DFT results

With r2SCAN+rVV10 with HSE06 band edges, we obtain for an interstitial B atom in 2H-molybdenum ditelluride (remark: a lower state may be missing; a charge may not be stable) a ZPL energy for hole capture by the 0 charge state of 0.71 eV, a dFC (hole capture, initial charge state 0) of 0.29 eV, an average phonon energy for hole capture in charge state 0 of 34 meV, a Huang–Rhys factor (lower bound) for hole capture in the 0 charge state of 8.7, a classical barrier for nonradiative hole capture in charge state 0 of 0.15 eV and an emission FWHM at 300 K for hole capture in charge state 0 of 0.31 eV.

With HSE06, we obtain for Y substituting for Si in alpha-silicon nitride (substitutional on Wyckoff letter c (multiplicity 6), nitrogen coordination number 4, mean neighbour distance 1.74 Å) (remark: not checked against measurements) a no-phonon line energy for electron trapping by the defect in charge state 0 of 4.66 eV, a reorganization energy for electron capture by the q = 0 defect of 1.72 eV, an emission maximum assuming radiative electron capture by a center of charge 0 of 2.94 eV and an emission linewidth at 300 K for electron capture by the 0 charge state of 0.87 eV.

With r2SCAN with HSE06 band edges + a polaron self-interaction correction, we obtain for Ti substituting for Sn in rutile tin dioxide (remark: this method missed its lab check on levels) a no-phonon line energy for electron trapping by the defect in charge state +1 of 2.51 eV, a reorganization energy for electron capture by the q = +1 defect of 1.01 eV, a mean energy of the phonons coupled to electron capture by a center of charge +1 of 53 meV, a lower bound on the electron–phonon coupling strength (Huang–Rhys S) for electron capture at defect charge +1 of 19.0, a classical activation energy for non-radiative electron capture by a centre of charge +1 of 0.56 eV and an emission linewidth at 300 K for electron capture by the +1 charge state of 0.62 eV.

With DD-RSH-CAM, we obtain for Ru substituting for Ge in α-quartz germanium dioxide a no-phonon line energy for electron trapping by the defect in charge state +1 of 4.64 eV, a reorganization energy for electron capture by the q = +1 defect of 1.08 eV, a mean energy of the phonons coupled to electron capture by a center of charge +1 of 104 meV, a lower bound on the electron–phonon coupling strength (Huang–Rhys S) for electron capture at defect charge +1 of 10.4, a classical activation energy for non-radiative electron capture by a centre of charge +1 of 2.95 eV and an emission maximum assuming radiative electron capture by a center of charge +1 of 3.57 eV.